Simulation summary

When Sb8Te3 (R-3m) is calculated with r2SCAN+D4, the density is 6.44 g/cm³, the energy above competing phases is 6 meV/atom and the states at Fermi level is 0.05 per eV per atom.
We ran r2SCAN+rVV10 on LuMg2O2(BO3) (Pbam) and found that its density is 5.48 g/cm³, its energy above competing phases is 66 meV/atom and its cohesive energy is 6.34 eV/atom.
Measurements on CuF2 (P21/c) find a density of 4.85 g/cm³ and a cohesive energy of 3.55 eV per atom (heats of formation). When CuF2 (cupric fluoride) (Pnnm) is calculated with r2SCAN+rVV10, the density is 4.80 g/cm³, the energy above competing phases is 28 meV/atom and the cohesive energy is 3.79 eV/atom.
We ran r2SCAN+U+rVV10 on Cr18Si5O33(CH3)5(BO3) (R3) and found that its density is 3.26 g/cm³ and its energy above competing phases is 46 meV/atom.
When Al8Mo11ReN24 (Amm2) is calculated with GGA-PBEsol, the density is 7.08 g/cm³, the energy above competing phases is -26 meV/atom and the states at Fermi level is 0.10 per eV per atom.
We ran r2SCAN+rVV10 on CaTaN2 (R-3m) and found that its density is 8.67 g/cm³, its energy above competing phases is -15 meV/atom, its cohesive energy is 6.52 eV/atom and its states at Fermi level is 0.30 per eV per atom.
When BaCu13 (Fm-3c) is calculated with r²SCAN, the density is 8.19 g/cm³, the energy above competing phases is -3 meV/atom, the cohesive energy is 3.77 eV/atom and the states at Fermi level is 0.33 per eV per atom.
When La2Si2O7 (monoclinic, P21/c) is measured, the density is 4.85 g/cm³. We ran r²SCAN on La2Si2O7 (lanthanum pyrosilicate) (P-1) and found that its density is 4.80 g/cm³ and its cohesive energy is 6.80 eV/atom.
We ran r2SCAN+rVV10 on GeSb2Te5 (Pnma) and found that its density is 5.32 g/cm³ and its cohesive energy is 2.79 eV/atom.
We ran r²SCAN on Na4NiGe4O6 (F-43m) and found that its density is 3.80 g/cm³, its energy above competing phases is 153 meV/atom and its cohesive energy is 4.21 eV/atom.
We ran r²SCAN on FeCo4Al (C2/m) and found that its density is 7.74 g/cm³, its energy above competing phases is 57 meV/atom, its cohesive energy is 4.72 eV/atom and its states at Fermi level is 0.73 per eV per atom.
We ran r²SCAN on Gd8RhTa7O32 (C2) and found that its density is 8.61 g/cm³, its energy above competing phases is 22 meV/atom and its cohesive energy is 7.15 eV/atom.
When YTe3 (Cmcm) is calculated with vdW-DF-cx, the density is 6.71 g/cm³, the energy above competing phases is -21 meV/atom and the states at Fermi level is 0.23 per eV per atom.
When GaSiAs (Pmn21) is calculated with r²SCAN, the density is 4.38 g/cm³, the energy above competing phases is 32 meV/atom and the cohesive energy is 3.73 eV/atom.
When Hg2Zn2Se3S (Pc) is calculated with r2SCAN+rVV10, the density is 6.76 g/cm³, the energy above competing phases is 44 meV/atom and the cohesive energy is 2.54 eV/atom.
When Zn15Pb2Ge13Si2As32 (P-4) is calculated with HSE, the density is 5.29 g/cm³ and the energy above competing phases is 36 meV/atom.